Calculated properties

formula, case, theory, remark, result
gas-phase formation of RuH3F2 and HF from RuH2F3 and H2 by protonolysis, -, CCSD(T)//ωB97X-D3(BJ), "the same calculation in ωB97M-V missed its lab check on transition metals' reaction enthalpies; a species has a lower, rearranged form; a species is a high-lying doublet, not what would really form", enthalpy of reaction at 298 K -149.6 kJ mol⁻¹
gas-phase abstraction from SiH2I2 by NH2 to form SiHI2 and NH3, -, PW6B95-D3(BJ)//ωB97X-D3(BJ), -, enthalpy of reaction at 298 K -90.2 kJ mol⁻¹
gas-phase ligand exchange between WBr5 and SiH(CH3)3 to form WHBr4 and SiBr(CH3)3, -, PBE0-D3(BJ)//ωB97X-D3(BJ), not checked against measurements; strong spin-orbit coupling is left out, enthalpy of reaction at 298 K -34.5 kJ mol⁻¹
insertion reaction PtCl2(CO)2 + SiHCl → Pt(SiHCl2)Cl(CO)2 in the gas phase, -, ωB97M-V//ωB97X-D3(BJ), this method missed its lab check on transition metals' reaction enthalpies, enthalpy of reaction at 298 K -312.8 kJ mol⁻¹; Gibbs free energy of the products relative to the reactants at 100 °C and 1 bar -252.0 kJ mol⁻¹; Gibbs free energy of the products relative to the reactants at 200 °C and 1 bar -234.9 kJ mol⁻¹; Gibbs free energy of the products relative to the reactants at 300 °C and 1 bar -217.8 kJ mol⁻¹; Gibbs free energy of the products relative to the reactants at 400 °C and 1 bar -200.8 kJ mol⁻¹
gas-phase formation of Sn(CH3O)3Cl and HCl from Sn(CH3O)2Cl2 and CH3OH by protonolysis, -, CCSD(T)//ωB97X-D3(BJ), -, enthalpy of reaction at 298 K 52.0 kJ mol⁻¹
gas-phase oxidative addition Rh(C2H4)Cp + PH3 → RhH(C2H4)(PH2)Cp, -, PBE0-D3(BJ)//ωB97X-D3(BJ), the same calculation in ωB97M-V missed its lab check on transition metals' reaction enthalpies, enthalpy of reaction at 298 K -135.9 kJ mol⁻¹
reaction GeH4(g) + SiH2Cl2(g) → GeH3SiHCl2(g) + H2(g), -, r²SCAN-D4//ωB97X-D3(BJ), not checked against measurements, enthalpy of reaction at 298 K -5.1 kJ mol⁻¹
gas-phase reaction Al(N(CH3)2)3 + HBr → Al(N(CH3)2)2Br + HN(CH3)2, -, PBE0-D3(BJ)//ωB97X-D3(BJ), -, enthalpy of reaction at 298 K -84.5 kJ mol⁻¹
gas-phase ligand exchange between Mo(CH2CHCH2)4 and Si2H6 to form MoH(CH2CHCH2)3 and CH2CHCH2SiH2SiH3, -, PBE0-D3(BJ)//ωB97X-D3(BJ), not checked against measurements, enthalpy of reaction at 298 K 37.0 kJ mol⁻¹
gas-phase formation of In(OH)3 and HF from In(OH)2F and H2O by protonolysis, -, PW6B95-D3(BJ)//ωB97X-D3(BJ), -, enthalpy of reaction at 298 K 32.0 kJ mol⁻¹
gas-phase abstraction pathway from RhH(PF3)4 + Cl to Rh(PF3)4 + HCl, -, PBE0-D3(BJ)//ωB97X-D3(BJ), the same calculation in ωB97M-V missed its lab check on transition metals' reaction enthalpies, enthalpy of reaction at 298 K -114.1 kJ mol⁻¹
gas-phase oxidative addition Ru(Me-amd)2(CO) + SiH2Cl2 → Ru(Me-amd)2(SiH2Cl)Cl(CO), "Me-amd: N,N'-dimethylacetamidinate", r²SCAN-D4//ωB97X-D3(BJ), "the same calculation in ωB97M-V missed its lab check on transition metals' reaction enthalpies; a species has a lower, rearranged form; the bond is only partly broken in the product", enthalpy of reaction at 298 K -57.4 kJ mol⁻¹
the gas-phase abstraction Ir(Me-amd)(CO)2 + Cl → Ir(CH3NC(CH3)NCH2)(CO)2 + HCl, "Me-amd: N,N'-dimethylacetamidinate", PBE0-D3(BJ)//ωB97X-D3(BJ), the same calculation in ωB97M-V missed its lab check on transition metals' reaction enthalpies, enthalpy of reaction at 298 K -69.6 kJ mol⁻¹
gas-phase Ir(hfac)(CO)2 + CH4 oxidative addition yielding IrH(hfac)(CH3)(CO)2, hfac: hexafluoroacetylacetonate, r²SCAN-D4//ωB97X-D3(BJ), the same calculation in ωB97M-V missed its lab check on transition metals' reaction enthalpies, enthalpy of reaction at 298 K 44.1 kJ mol⁻¹
gas-phase oxidative addition CuCp + CH4 → CuH(CH3)Cp, -, PBE0-D3(BJ)//ωB97X-D3(BJ), "the same calculation in ωB97M-V missed its lab check on transition metals' reaction enthalpies; a species has a lower, rearranged form; a species is a high-lying triplet, not what would really form", enthalpy of reaction at 298 K 225.6 kJ mol⁻¹
gas-phase ligand exchange between PtF6 and SiCl4 to form PtClF5 and SiCl3F, -, PW6B95-D3(BJ)//ωB97X-D3(BJ), not checked against measurements; strong spin-orbit coupling is left out, enthalpy of reaction at 298 K -135.4 kJ mol⁻¹
gas-phase reaction Mo(cyclo[CH2CHCHCHCHCHCH])(CO)2 + Si(OH)3(Si(OH)3) → Mo(cyclo[CH2CHCHCHCHCHCH])(Si(OH)3)2(CO)2, "second reactant: a molecular model of an oxygen vacancy, which is an Si-Si bond; surface modeled: silica", PBE0-D3(BJ)//ωB97X-D3(BJ), not checked against measurements, enthalpy of reaction at 298 K -162.2 kJ mol⁻¹
gas-phase ligand exchange between Sn(CH3)4 and BH3 to form SnH(CH3)3 and BH2CH3, -, r²SCAN-D4//ωB97X-D3(BJ), not checked against measurements, enthalpy of reaction at 298 K -35.6 kJ mol⁻¹
the gas-phase ligand exchange Zr(CH3)3Cl + Al(CH3)3 → Zr(CH3)4 + Al(CH3)2Cl, -, PW6B95-D3(BJ)//ωB97X-D3(BJ), not checked against measurements, enthalpy of reaction at 298 K 43.0 kJ mol⁻¹
the gas-phase ligand exchange BBr3 + AlI3 → BBr2I + AlBrI2, -, PW6B95-D3(BJ)//ωB97X-D3(BJ), not checked against measurements, enthalpy of reaction at 298 K 6.8 kJ mol⁻¹
gas-phase abstraction Cu(P(CH3)3)Cp + Cl → Cu(P(CH2)(CH3)2)Cp + HCl, -, r²SCAN-D4//ωB97X-D3(BJ), the same calculation in ωB97M-V missed its lab check on transition metals' reaction enthalpies, enthalpy of reaction at 298 K -32.4 kJ mol⁻¹
gas-phase abstraction Rh(MeCp)(chd) + Cl → Rh(cyclo[CH2CHCHCHCHCH])(MeCp) + HCl, "chd: 1,3-cyclohexadiene", r²SCAN-D4//ωB97X-D3(BJ), the same calculation in ωB97M-V missed its lab check on transition metals' reaction enthalpies, enthalpy of reaction at 298 K -93.6 kJ mol⁻¹
gas-phase formation of SiCl(CH3)(NH2)2 and CH4 from SiCl(CH3)2(NH2) and NH3 by protonolysis, -, PW6B95-D3(BJ)//ωB97X-D3(BJ), -, enthalpy of reaction at 298 K -66.1 kJ mol⁻¹
gas-phase formation of AlH2F and HF from AlHF2 and H2 by protonolysis, -, CCSD(T)//ωB97X-D3(BJ), -, enthalpy of reaction at 298 K 176.1 kJ mol⁻¹